Computed values

Compound  Symmetry  System  Theory  Result
monoclinic Ga₃YN₄  #8  -  DFT-r2SCAN  density 5.657 g/cm³; mean distance to the nearest neighbour 1.980 Å; lattice constant a 12.18 Å; lattice constant b 3.335 Å; lattice constant c 5.794 Å; β of the conventional cell 117.9 °
WMoS3Se  P3m1  +2% biaxial strain in the (0001) plane  PBE+D3(BJ)  strain normal to the (0001) plane -0.668 %